| Compound | Space group | System | Theory | Remark | Result |
|---|---|---|---|---|---|
| Au₃Cu | - | (0001)-oriented film, about 12 Å thick ({0001} on the underlying hexagonal axes), with Zn for the outermost Au | HSE | doubtful | density of states within about 0.2 eV of the Fermi energy 0.291 states/eV per atom |
| MnFeSi₂(100) | P2₁, monoclinic | 8.9 Å film | GGA-PBEsol | - | density of states within about 0.2 eV of the Fermi energy 0.768 states/eV per atom; spin polarization ratio near the Fermi energy -41.15 %; largest on-site spin moment 2.566 μ_B |
| Cs₂TcF₆ | P3̄m1, trigonal | - | vdW-DF3-opt2 | doubtful: the average over energy may be far from the value at the Fermi level itself, and can even change the other way | density of states within about 0.2 eV of the Fermi energy 1.819 states/eV per atom |
| Zr₄TiZn(101) | P4/mmm, tetragonal | 12.0 Å film | WC | - | density of states within about 0.2 eV of the Fermi energy 1.405 states/eV per atom |
| CaZnGe(112̄0) | P6₃/mmc, hexagonal | 6.4 Å film | r²SCAN | doubtful | density of states within about 0.2 eV of the Fermi energy 0.432 states/eV per atom |
| Y₃Ni₂CuAl₃(101̄0) | P6̄2m, hexagonal | 6.0 Å film | HSE | - | density of states within about 0.2 eV of the Fermi energy 0.484 states/eV per atom |
| HfPdNi | I4mm | - | mBEEF | - | density of states within about 0.2 eV of the Fermi energy 0.679 states/eV per atom; mean magnitude of the group velocity on the Fermi surface 3.674 10⁵ m/s |
| Ge2Si2C | Imm2 | (100) surface, 5.4 Å film | GGA-PBEsol | doubtful: the cells may differ in a second way, such as a distortion that only some of them made, so their differences needn't come from the stated change | density of states within about 0.2 eV of the Fermi energy 0.324 states/eV per atom |
| HfZrZn4 | - | (100) film, about 8 Å thick ({11-20} on the underlying hexagonal axes), with Hg for the outermost Zn | vdW-DF3-opt2 | - | density of states within about 0.2 eV of the Fermi energy 0.760 states/eV per atom |
| Ag₄Zn₅Al(110) | P4/mmm, tetragonal | 7.9 Å film | HISS | - | density of states within about 0.2 eV of the Fermi energy 0.251 states/eV per atom |
| Ca₂YAu₂AgIn₃(010) | Amm2, orthorhombic | 6.8 Å film | MGGAC | - | density of states within about 0.2 eV of the Fermi energy 0.687 states/eV per atom |
| HfWO₄(100) | Cmmm, orthorhombic | 6.8 Å film | r²SCAN | - | density of states within about 0.2 eV of the Fermi energy 0.313 states/eV per atom |
| LaNbPO | P4/nmm | (100) surface, 12.0 Å film | HSE | - | density of states within about 0.2 eV of the Fermi energy 0.241 states/eV per atom |
| HfZrO(112̄0) | P3m1, trigonal | 6.5 Å film | HSE | - | density of states within about 0.2 eV of the Fermi energy 0.399 states/eV per atom |
| ScTi₃In₃(0001) | P6₃/m, hexagonal | 7.0 Å film | HSE | - | density of states within about 0.2 eV of the Fermi energy 0.933 states/eV per atom |
| Sc₈Te(101̄0) | P6̄2m, hexagonal | 7.2 Å film | vdW-DF2 | - | density of states within about 0.2 eV of the Fermi energy 1.803 states/eV per atom |
| TiTaZnC(112̄0) | R3m, rhombohedral | 4.6 Å film | GGA-PBEsol | - | density of states within about 0.2 eV of the Fermi energy 0.846 states/eV per atom |
| Ti₅Ru₆As(001) | Immm, orthorhombic | 12.9 Å film | BEEF-vdW | - | density of states within about 0.2 eV of the Fermi energy 0.672 states/eV per atom |
| MnAu2Sn6 | Immm | (001) surface, 14.3 Å film | r²SCAN | doubtful | density of states within about 0.2 eV of the Fermi energy 0.447 states/eV per atom |
| Au₃In₃Sb(101̄1) | R3̄, rhombohedral | 13.2 Å film | HSE | - | density of states within about 0.2 eV of the Fermi energy 0.300 states/eV per atom |
| Nb₂Rh₅Pt₅(100) | C2/m, monoclinic | 10.4 Å film | HSE | - | density of states within about 0.2 eV of the Fermi energy 0.738 states/eV per atom |
| BaPdNiGa | R3m, rhombohedral | - | DFT-LDA | - | density of states within about 0.2 eV of the Fermi energy 0.519 states/eV per atom; mean magnitude of the group velocity on the Fermi surface 4.387 10⁵ m/s |
| ScZrIn(101̄0) | P6₃/mmc, hexagonal | 17.3 Å film | r²SCAN | doubtful: the cells may differ in a second way, such as a distortion that only some of them made, so their differences needn't come from the stated change | density of states within about 0.2 eV of the Fermi energy 1.029 states/eV per atom |
| MgCuZn2Se4 | I-42m | - | r²SCAN | - | density of states within about 0.2 eV of the Fermi energy 0.658 states/eV per atom |
| HfIr8 | I4/mmm | (100) surface, 8.2 Å film | r²SCAN | - | density of states within about 0.2 eV of the Fermi energy 1.255 states/eV per atom |
| IrSnSe₄ | C2/m, monoclinic | two-dimensional structure, 1 layer | DFT-LDA | - | density of states within about 0.2 eV of the Fermi energy 0.844 states/eV per atom |
| NbNiGe(010) | Pnma, orthorhombic | 5.6 Å film | GGA-PBEsol | - | density of states within about 0.2 eV of the Fermi energy 0.813 states/eV per atom |
| SrCoRuGe₂(100) | I4̄m2, tetragonal | 4.1 Å film | HSE | - | density of states within about 0.2 eV of the Fermi energy 0.342 states/eV per atom; spin polarization ratio near the Fermi energy 26.08 %; largest on-site spin moment 1.941 μ_B |
| ScPt₂In | - | (110)-oriented film, about 7 Å thick, with Al for the outermost In | r²SCAN | doubtful | density of states within about 0.2 eV of the Fermi energy 0.328 states/eV per atom |
| CdO | Fm-3m | - | GGA-PBEsol | - | density of states within about 0.2 eV of the Fermi energy 0.250 states/eV per atom; mean magnitude of the group velocity on the Fermi surface 2.271 10⁵ m/s |
| HfCu₂Al(101̄0) | P6₃/mmc, hexagonal | 7.2 Å film | HSE | - | density of states within about 0.2 eV of the Fermi energy 0.354 states/eV per atom |
| Pt2AuZn3 | P4/mmm | (110) surface, 8.0 Å film | BEEF-vdW | doubtful | density of states within about 0.2 eV of the Fermi energy 0.344 states/eV per atom |